{"compound": "Ti6GaSi", "space_group": "P-6m2", "system": "Ge substituting for Si, 1 in 6", "method": "PBEsol", "substitution energy [eV]": 0.2}
{"compound": "orthorhombic Sn₂Pb₂GeSTe₄", "space_group": "Imm2, #44", "method": "r2SCAN", "hole effective mass mh* harmonically averaged over directions [mₑ]": 0.095, "median ħω of optical transitions [eV]": 1.948, "formation energy referenced to the Cm phases of Sn₂Ge₃STe₄ and Sn₂Pb₃STe₄ [meV atom⁻¹]": -9.304}
{"compound": "trigonal PtAgBi₂", "space_group": "P3̄m1, #164", "method": "PBEsol", "average volume per atom [Å³ per atom]": 24}
{"compound": "orthorhombic Ti₆NbBi", "space_group": "Amm2, #38", "system": "substitutional silver on the bismuth site, 1 in 4", "method": "HSE06", "density of states within about 0.4 eV of the Fermi energy [states/eV per atom]": 0.789}
{"compound": "Nb8C3N5", "space_group": "Amm2", "system": "Cl substituting for C (site 2 of 3), 1 in 6", "method": "r2SCAN", "substitution energy [eV]": 0.7}
{"compound": "Ta4WC5", "space_group": "I4/mmm", "system": "(001) surface, 11.0 Å film", "method": "MS0", "remark": "doubtful: it includes the strain energy of another functional's geometry", "specific surface energy [J/m²]": 1.5}
{"compound": "hexagonal ScAuSi", "space_group": "P6̄m2, #187", "system": "(112̄0) face, 4.2 Å film", "method": "r2SCAN", "WF [eV]": 4.4}
{"compound": "orthorhombic Co₂Ga₃Sn", "space_group": "Fmm2, #42", "method": "PET-OMat-S (machine-learned potential)", "remark": "doubtful: the cell and its end members may not have kept one structure", "formation energy referenced to the I4/mcm phases of CoSn₂ and CoGa₂ [meV atom⁻¹]": 42.28}
{"compound": "CaMg2Cu2", "system": "(010) film, about 9 Å thick (on the ordered crystal's own axes)", "method": "r2SCAN", "remark": "doubtful", "density of states within about 0.2 eV of the Fermi energy [states/eV per atom]": 0.519}
{"compound": "orthorhombic V₄C₂Si", "space_group": "Cmcm, #63", "system": "substitutional antimony on the silicon site, 1 in 6", "method": "HSE06", "remark": "doubtful: it includes the strain energy of another functional's geometry", "substitution energy [eV]": 2.4}
{"compound": "tetragonal Hf₃MnIr₂", "space_group": "P4/mmm, #123", "method": "HSE06", "density of states within about 0.4 eV of the Fermi energy [states/eV per atom]": 0.328}
{"compound": "Mg2Cd3Se2Te3", "space_group": "Cm", "system": "(010) surface, 6.7 Å film", "method": "HSE06", "calculated energy gap [eV]": 2.7}
{"compound": "orthorhombic Sr₂Au₄Ga₃Al", "space_group": "C222, #21", "method": "PBEsol", "density of states within about 0.4 eV of the Fermi energy [states/eV per atom]": 0.436}
{"compound": "orthorhombic LaPdZn₂Si", "space_group": "Imm2, #44", "method": "PET-OMat-S (machine-learned potential)", "bulk modulus B0 [GPa]": 88}
{"compound": "rhombohedral V₂Mn₃CoSi₂", "space_group": "R3m, #160", "system": "(112̄0) face, 7.9 Å film", "method": "r2SCAN", "remark": "doubtful", "net magnetic moment μ [Bohr magnetons per atom]": 0.5}
{"compound": "tetragonal CsKRb₂Ca₄As₄", "space_group": "I4mm, #107", "method": "PBEsol+D3(BJ)", "average volume per atom [Å³ per atom]": 32}